First-principles data

Compound & Symmetry & System & Functional & Work function [eV] \\
\hline
NiRuMo & - & slab cut parallel to the (010) plane, thickness ≈ 8 Å, indices referred to the ordered cell & DFT-LDA & 4.81 \\
Y3La2 (11-20) & R-3m & 7.2 Å thin film & GGA-PBEsol & 2.95 \\